First-principles data

24R-carborundum, (0001) in-plane biaxial strain of -1.5% | PET-OMAD-S (machine-learned potential) | energy relative to the unstrained cell 8.522 meV/atom | mean in-plane stress, positive in tension -9.009 GPa
rock-salt indium(II) telluride, -3% [001] uniaxial strain | r2SCAN meta-GGA (remark: doubtful) | energy relative to the unstrained cell 8.411 meV/atom
Al2TaTi in Amm2, (010) in-plane biaxial strain of -1% | PET-MAD-S 1.6 (machine-learned potential) | energy relative to the unstrained cell 2.855 meV/atom | mean in-plane stress, positive in tension -2.803 GPa
GaInPSb in Pmm2, (010) in-plane biaxial strain of +0.8% | DFT (PBEsol) | energy relative to the unstrained cell 1.146 meV/atom | mean in-plane stress, positive in tension 0.905 GPa
MgAgSb in F-43m, +2.4% biaxial strain in the (001) plane | MACE-MPA-0 (machine-learned potential) | energy relative to the unstrained cell 3.553 meV/atom | mean in-plane stress, positive in tension 0.985 GPa
AlIn2GaO6 in R3, -3% biaxial strain in the (0001) plane | PBE+D3(BJ) | energy relative to the unstrained cell 25.92 meV/atom | mean in-plane stress, positive in tension -12.51 GPa
AgMgNiY2 in Cmmm, +4.5% equibiaxial strain in (100), other strain components zero | PET-OMat-S (machine-learned potential) | energy relative to the unstrained cell 34.46 meV/atom | mean in-plane stress, positive in tension 4.979 GPa
Al2AsSb in R3m, +1.6% biaxial strain in the (10-10) plane | revPBE+D3(BJ) | energy relative to the unstrained cell 5.203 meV/atom | mean in-plane stress, positive in tension 2.029 GPa
hcp Ir in P63/mmc, -1% biaxial strain in the (0001) plane | MEAM (force field) | energy relative to the unstrained cell 7.756 meV/atom | mean in-plane stress, positive in tension -9.022 GPa
CuAu-ordered AsGa2Sb in P-4m2, (100) in-plane biaxial strain of +2.25% | PW91 | energy relative to the unstrained cell 9.482 meV/atom | mean in-plane stress, positive in tension 2.377 GPa
GeSi3 in R3m, +0.75% biaxial strain in the (0001) plane | DFT (PBEsol) | energy relative to the unstrained cell 1.430 meV/atom | mean in-plane stress, positive in tension 1.515 GPa
As2GaIn2P in Cm, (001) in-plane biaxial strain of -2% | r2SCAN+D4 | energy relative to the unstrained cell 7.588 meV/atom | mean in-plane stress, positive in tension -2.447 GPa
wurtzite aluminium antimonide in P63mc, (11-20) in-plane biaxial strain of -0.5% | r2SCAN+D4 | energy relative to the unstrained cell 0.565 meV/atom | mean in-plane stress, positive in tension -0.601 GPa
O9Ru2SnSr3 in Cmmm, (001) in-plane biaxial strain of -0.75% | MACE-MPA-0 (machine-learned potential) | energy relative to the unstrained cell 1.193 meV/atom | mean in-plane stress, positive in tension -1.988 GPa
monoclinic indium(II) selenide in C2/m, +2.25% [010] uniaxial strain | PET-OMAD-S+D3(BJ) (machine-learned potential) | energy relative to the unstrained cell 2.129 meV/atom | uniaxial stress, positive in tension 1.184 GPa
CrN2Ti in P4/mmm, (110) in-plane biaxial strain of +2.4% | DFT (PBEsol) (remark: doubtful) | energy relative to the unstrained cell 19.36 meV/atom
MgZnO2 in P3m1, +1.6% biaxial strain in the (0001) plane | rigid-ion Morse (force field) | energy relative to the unstrained cell 2.433 meV/atom | mean in-plane stress, positive in tension 1.864 GPa
GeNiRuSi in P21, +0.5% [010] uniaxial strain | PET-OMat-S (machine-learned potential) | energy relative to the unstrained cell 0.161 meV/atom | uniaxial stress, positive in tension 0.773 GPa
AlIn4P5 in Imm2, -2.4% equibiaxial strain in (100), other strain components zero | PET-OMat-S (machine-learned potential) | energy relative to the unstrained cell 14.51 meV/atom | mean in-plane stress, positive in tension -4.042 GPa
rock-salt stannous telluride, (001) in-plane biaxial strain of +3% | DFT (PBE) | energy relative to the unstrained cell 20.12 meV/atom | mean in-plane stress, positive in tension 2.989 GPa
Ge5N8Si in I-4, (100) in-plane biaxial strain of -1.5% | DFT (PBEsol) | energy relative to the unstrained cell 3.949 meV/atom | mean in-plane stress, positive in tension -3.736 GPa
tin(II) oxide (SnO), isolated sheet, uniaxially strained in-plane by +2.4%, normal to a shortest lattice vector | RPBE | energy relative to the unstrained cell -0.066 meV/atom | uniaxial stress, positive in tension -0.020 N/m
Zn5Se2Te3 in I-4m2, -3% uniaxial strain along [001] | Stillinger-Weber (force field) | energy relative to the unstrained cell 4.378 meV/atom | uniaxial stress, positive in tension -1.740 GPa
CuAu-ordered AlGaN2, +2% equibiaxial strain in (001), other strain components zero | vdW-DF | energy relative to the unstrained cell 10.56 meV/atom | mean in-plane stress, positive in tension 6.957 GPa